Crystal  System  Functional  Remark  net Cu atom uptake per ALD cycle at 100 °C [atoms/nm²]
thermal ALD of Cu on Cu(111) using Cu(hfac)(cod) followed by N2H4  doses: 10 Pa for 2 s then 100 Pa for 10 s, with 5 s purges, cod: 1,5-cyclooctadiene, hfac: hexafluoroacetylacetonate  a mean-field microkinetic model on optB88-vdW//rev-vdW-DF2 (worse than guessing on published processes)  this model missed its lab check; the precursor already loosens a ligand as it lands; the model has no sink for the precursor's carbon, so any that stays limits growth; no growth of Cu, with solid C favoured; that may be false, as this functional puts deposition too far uphill; not yet steady  0.086